Computed values

When Ir2SrAs2 [I4/mmm, tetragonal] is calculated with PBEsol, the magnetic moment is 0.00 μB per atom.

When Ga2Y2I [P63/mmc, hexagonal] is calculated with r2SCAN+rVV10, the magnetic moment is 0.00 μB per atom.

When VAg2KS4 [I-42m, tetragonal] is calculated with r2SCAN+rVV10, the magnetic moment is 0.00 μB per atom.

We ran r2SCAN on ReCoB [Pnma] and found that its magnetic moment is 0.00 μB per atom.

We ran r2SCAN on ThTe [I41md] and found that its magnetic moment is 0.00 μB per atom.

We ran r2SCAN+rVV10 on cesium iodate (CsIO3) [Pm-3m, cubic] and found that its magnetic moment is 0.00 μB per atom.

We ran PBE on Nb2GeH2 [I4/mmm, tetragonal] and found that its magnetic moment is 0.00 μB per atom.

When NbMg3ON3 [Pm-3m, cubic] is calculated with r2SCAN+rVV10, the magnetic moment is 0.00 μB per atom.

We ran r2SCAN on Nb3Sb [Pm-3n] and found that its magnetic moment is 0.00 μB per atom.

When BiLiCs2O4 [Cmc21, orthorhombic] is calculated with r2SCAN, the magnetic moment is 0.00 μB per atom.

We ran r2SCAN+rVV10 on Rb2CuIrF6 [Fm-3m] and found that its magnetic moment is 0.00 μB per atom.

When Pb6NaS7 [R-3, rhombohedral] is calculated with r2SCAN, the magnetic moment is 0.00 μB per atom.

When nickel monophosphide (NiP) [Pbca, orthorhombic] is calculated with r2SCAN+rVV10, the magnetic moment is 0.00 μB per atom.

When Ir3MgLa2 [R-3m, rhombohedral] is calculated with PBE, the magnetic moment is 0.00 μB per atom.

When BiHfOF5 [P21/m] is calculated with r2SCAN, the magnetic moment is 0.00 μB per atom.

We ran HSE06 on PbCa2F6 [Immm, orthorhombic] and found that its magnetic moment is 0.00 μB per atom.

We ran r2SCAN on Au5Cd [P-62m] and found that its magnetic moment is 0.00 μB per atom.

When AlCs2BS4 [Fddd, orthorhombic] is calculated with r2SCAN+rVV10, the magnetic moment is 0.00 μB per atom.

When NbOBrCl [C2] is calculated with r2SCAN+rVV10, the magnetic moment is 0.00 μB per atom.

We ran r2SCAN+rVV10 on AlLiK2As2 [Pmmn, orthorhombic] and found that its magnetic moment is 0.00 μB per atom.

When CaNi2As2 [I4/mmm] is calculated with r2SCAN, the magnetic moment is 0.00 μB per atom.

When NbSeS [Pm, monoclinic] is calculated with r2SCAN, the magnetic moment is 0.00 μB per atom.

We ran r2SCAN on NiYC [P42/mmc, tetragonal] and found that its magnetic moment is 0.00 μB per atom.

When ThSr2S3 [C2/m, monoclinic] is calculated with r2SCAN, the magnetic moment is 0.00 μB per atom.

We ran r2SCAN on RuY3Te2 [P-3m1, trigonal] and found that its magnetic moment is 0.00 μB per atom.

We ran r2SCAN on Sr2CuScO4 [P4/mmm] and found that its magnetic moment is 0.00 μB per atom.

We ran r2SCAN+D4 on antimony oxybromide (SbOBr) [Pnma, orthorhombic] and found that its magnetic moment is 0.00 μB per atom.

When Pt2ZrCaAs2 [P63/mmc, hexagonal] is calculated with r2SCAN, the magnetic moment is 0.00 μB per atom.

We ran r2SCAN on LiNa2SbSe3 [P213, cubic] and found that its magnetic moment is 0.00 μB per atom.

We ran r2SCAN on PbPd3MgSe2 [R-3m, rhombohedral] and found that its magnetic moment is 0.00 μB per atom.

When VTiLi2N3 [R3m, rhombohedral] is calculated with r2SCAN, the magnetic moment is 0.00 μB per atom.

When BaCoRuSb2 [I-4m2] is calculated with PBEsol, the magnetic moment is 0.00 μB per atom.